Calculated properties

| formula | system | functional | remark | total spin population on the C atoms [electrons] | total spin population on the S atoms [electrons] | total spin population on the Si atoms [electrons] | total spin population on the Ti atoms [electrons] |
|---|---|---|---|---|---|---|---|
| 4H-silicon carbide | Ti replacing Si complexed with S replacing C, 4H host, +1 charge state, spin-1/2 center at quasi-cubic C and Si sites, symmetry close to Cs | r2SCAN on HSE06 geometries | not fully relaxed | 0.13 | 0.04 | 0.15 | 0.68 |